formula; space group; functional; remark; energy required to liberate one O2 molecule [eV per molecule]
Ni3P2O8; P2_1/c, No. 14; r2SCAN+U; the crystal is unstable; 5.06